Simulation summary

With HSE06, we obtain for RbKZn2P2 in P-3m1, trigonal an atomic volume of 25.6 A^3/atom.